Computed values

| Crystal | System | Method | Remark | ε(-1/-2) − E<sub>VBM</sub>, a-SiO<sub>2</sub> [eV] | (-1/-2) charge transition level below the CBM of amorphous SiO<sub>2</sub> [eV] |
|---|---|---|---|---|---|
| interstitial C defect in the near-interface region of a SiO<sub>2</sub>/4H-SiC(1-100) stack | 2.4 Å into 4H-SiC from interface 1, bonded to 1 C + 2 Si at charge +2 and to 1 C + 3 Si at charge -2 | HSE06 | one site in one model; its depth differs with its charge; this method missed its lab check | 5.04 | 2.43 |